DFT results

PBEsol predicts that the zinc mercury telluride ZnHg5Te6 (space group P31m, #157) has an energy of mixing from ZnTe and HgTe in the P63mc structure of 4.059 meV/atom.